Calculated properties

Crystal	Space group	System	Theory	Remark	Substitution energy E_sub [eV]
sulvanite Cu3NbSe4	P-43m	point defect As_Se, site fraction 1/16	PBE	-	1.58
SbNbS4	P-6m2	point defect W_Nb, site fraction 1/4	MACE-MPA-0 (machine-learned potential)	doubtful: it includes the strain energy of another functional's geometry	0.89
BiSbSe2Te	-	point defect I_Te in a sheet, site fraction 1/7	r2SCAN	-	0.09
Pt3PdSi4	Pm	point defect Al_Si (site 3 of 4), site fraction 1/16	PET-OMat-S (machine-learned potential)	-	-0.77
TiSiC2	P63mc	point defect As_C (next to 1 Si and 3 Ti), site fraction 1/16	PBE	-	2.45
Ti2AlN	P63/mmc	point defect B_N, site fraction 1/8	LDA	doubtful: it includes the strain energy of another functional's geometry	3.78
YScInN3	P3m1	point defect Hf_Y, site fraction 1/4	AM05	doubtful: it includes the strain energy of another functional's geometry	-0.13
α-LiBO2	-	point defect Cl_O (4-fold site), site fraction 1/16	LDA	doubtful: it includes the strain energy of another functional's geometry	5.15